DFT results

* rhombohedral Sr3Ga2O6 [R-3c]: MACE-MPA-0 (machine-learned potential) polycrystalline shear modulus in the Voigt-Reuss-Hill approximation 23.15 GPa, VRH-averaged elastic modulus E 62.15 GPa, elastic stiffness coefficient c11 119.5 GPa, elastic stiffness coefficient c12 78.87 GPa, elastic stiffness coefficient c13 30.29 GPa, elastic stiffness coefficient c33 93.88 GPa
* orthorhombic SrPb2Te3 [Immm]: r2SCAN meta-GGA (remark: without LO-TO splitting) highest-frequency Γ mode without LO–TO splitting 139 1/cm
* orthorhombic AlGaSe3 [Pmm2]: MGGAC calculated energy gap 2.12 eV
* orthorhombic I3F [Cmc2_1]: PET-MAD-S 1.6+D3(BJ) (machine-learned potential) ΔEf -0.68 eV per atom
* monoclinic MoTe2 [P2_1/m], under an applied pressure of 0.5 GPa: r²SCAN+D3(BJ) DOS near EF (about ±0.4 eV) 0.319 states/eV per atom
* La4GeSi3 [Pmm2], +1.5% biaxial strain in the (001) plane: PET-MAD-S 1.6 (machine-learned potential) energy relative to the unstrained structure 4.377 meV/atom, mean in-plane stress σ∥ (positive = tensile) 1.789 GPa
* tetragonal NbCo3Si5 [I-4m2]: r2SCAN meta-GGA bulk modulus B0 193 GPa
* PdPtSn2S6 [Cm]: r²SCAN+rVV10 electron band mass 0.46 m₀
* orthorhombic Fe2NiB [Pnma], sheared by +1.5% between the [001] and [100] axes: GGA-PBEsol DOS near EF (about ±0.4 eV) 0.881 states/eV per atom, DOS spin polarization near EF -13.86 %, maximum local spin moment 1.836 μ_B, energy relative to the unstrained structure 0.680 meV/atom, shear stress σs 1.570 GPa
* Sb4S3Se3, sheet, +4% biaxial strain in its plane: HSE06@PBE calculated min. direct gap 1.685 eV
* VPbO2 [R-3m]: DFT-LDA (remark: doubtful: it includes the strain energy of another functional's geometry) ΔEf -1.88 eV per atom
* tetragonal Li2TiF6 [P4_2/mnm]: HSE12 calculated min. direct gap 7.347 eV
* rhombohedral GdInS2 [R-3m]: PBEsol+U+SOC calculated energy gap 0.62 eV
* CO2 phase III: TASK electron band mass 2.05 m₀
* orthorhombic PtAu4Cu3 [Pmmm]: HISS calculated energy gap 0.00 eV
* cubic PdAu4Ag [F-43m]: TPSS DOS near EF (about ±0.2 eV) 0.333 states/eV per atom
* tetragonal InAlTe2 [I-42d]: HSE06 hybrid DFT cell parameter a 7.795 Å, unit cell dimension c 9.018 Å, theoretical density 4.812 g/cm3, ⟨dNN⟩ 2.817 Å
* hexagonal MgYPd [P6_3/mmc]: r2SCAN meta-GGA ΔEf -0.63 eV per atom
* monoclinic C10H4N2S2 [P2_1/c], +1% biaxial strain parallel to (010): HSE06+D3(BJ) electron band mass 2.38 m₀
* trigonal NbW3S7Te [P3m1]: GFN1-xTB (tight binding) (remark: without LO-TO splitting) highest-frequency Γ mode without LO–TO splitting 443 1/cm
* Ag3NbSeTe3 [R3m]: GGA-PBEsol directionally averaged hole effective mass (harmonic mean) 0.404 m₀, polycrystalline shear modulus in the Voigt-Reuss-Hill approximation 12.40 GPa, VRH-averaged elastic modulus E 31.87 GPa, elastic stiffness coefficient c11 39.25 GPa, elastic stiffness coefficient c12 14.97 GPa
* Ge2Si3 [Imma]: GGA-PBEsol (remark: doubtful: the gap is so narrow that the bands may be inverted) directionally averaged hole effective mass (harmonic mean) 0.157 m₀
* TiSnPtS6 [P-31c], on the lattice of HfSnPtS6: r²SCAN+rVV10 calculated min. direct gap 0.983 eV
* TiInSn [Cmcm], on the lattice of ZrInSn: r2SCAN meta-GGA ⟨dNN⟩ 2.971 Å, ⟨d⟩ from the Ti site to its 12 NNs 3.202 Å
* cubic CsRbV2N4 [F-43m], -2.4% biaxial strain parallel to (001): MS-PBEl energy relative to the unstrained structure 8.646 meV/atom, mean in-plane stress σ∥ (positive = tensile) -2.981 GPa
* paraelectric LiTaO3: HSE06 hybrid DFT calculated min. direct gap 4.891 eV; vs measured: LiTaO3 (R3c): smallest direct gap = 4.9 eV (298 K)
* trigonal RbCoBiCl6 [P312], collinear AFM, moments changing sign from one (10-11) plane to the next: GGA-PBEsol maximum local spin moment 2.441 μ_B, ΔE vs. the FM-initialized calculation 34.55 meV per Co atom
* K3Na2AuO2Te [P-4m2]: HLE17 calculated energy gap 2.67 eV
* monoclinic RbNaZnO2 [C2/c]: MACE-MPA-0 (machine-learned potential) V/N 16.6 Å³ per atom
* tetragonal CoAg6Al [P4/mmm], +1.5% biaxial strain parallel to (001): EAM (force field) energy relative to the unstrained structure 2.206 meV/atom, mean in-plane stress σ∥ (positive = tensile) 1.381 GPa
* hexagonal Zr6CuGa2 [P-62m]: MACE-MPA-0 (machine-learned potential) V/N 19.9 Å³ per atom
* Ga4PAsSb2 [Cm]: PET-OMat-S (machine-learned potential) bulk modulus B0 53 GPa